Calculated properties

| formula | system | functional | remark | result |
|---|---|---|---|---|
| gas-phase reaction IrCl(cod) → IrCl + cod | cod: 1,5-cyclooctadiene | CCSD(T)//PBE0-D3(BJ) | not checked against measurements; spin-orbit coupling is treated only roughly | bond dissociation enthalpy at 298 K 446.1 kJ/mol |
| gas-phase reaction GaMe2(OMe) → GaMe2 + OMe | - | ωB97M-V//PBE0-D3(BJ) | not checked against measurements | bond dissociation enthalpy at 298 K 391.4 kJ/mol; Gibbs energy of reaction at 298 K and 1 bar 342 kJ/mol; Gibbs energy of reaction at 500 K and 1 bar 308 kJ/mol; Gibbs energy of reaction at 700 K and 1 bar 274 kJ/mol |
| gas-phase reaction CH2 → CH + H | - | ωB97M-V//PBE0-D3(BJ) | - | bond dissociation enthalpy at 298 K 421.7 kJ/mol; Gibbs energy of reaction at 298 K and 1 bar 391 kJ/mol; Gibbs energy of reaction at 500 K and 1 bar 370 kJ/mol; Gibbs energy of reaction at 700 K and 1 bar 347 kJ/mol |
| gas-phase reaction ZnH(NH2) → ZnH + NH2 | - | ωB97M(2)//PBE0-D3(BJ) | not checked against measurements | bond dissociation enthalpy at 298 K 364.3 kJ/mol |
| gas-phase reaction Hf(NHMe)(NMe2)3 → Hf(NMe2)3 + NHMe | - | PBE0-D3(BJ) | not checked against measurements | bond dissociation enthalpy at 298 K 395.1 kJ/mol; reaction entropy at 298 K and 1 bar 165 J/(mol K) |
| gas-phase reaction AlH3(OMe2) → AlH3 + Me2O | - | ωB97M-V//PBE0-D3(BJ) | this method missed its lab check | bond dissociation enthalpy at 298 K 97.5 kJ/mol; Gibbs energy of reaction at 298 K and 1 bar 58 kJ/mol; Gibbs energy of reaction at 500 K and 1 bar 31 kJ/mol; Gibbs energy of reaction at 700 K and 1 bar 5 kJ/mol |
| gas-phase reaction WFCl5 → WFCl4 + Cl | - | r2SCAN-D4//PBE0-D3(BJ) | - | bond dissociation enthalpy at 298 K 251.3 kJ/mol |
| gas-phase reaction TePh2 → TePh + Ph | - | ωB97M-V//PBE0-D3(BJ) | not checked against measurements | bond dissociation enthalpy at 298 K 262.6 kJ/mol; Gibbs energy of reaction at 298 K and 1 bar 211 kJ/mol; Gibbs energy of reaction at 500 K and 1 bar 173 kJ/mol; Gibbs energy of reaction at 700 K and 1 bar 136 kJ/mol |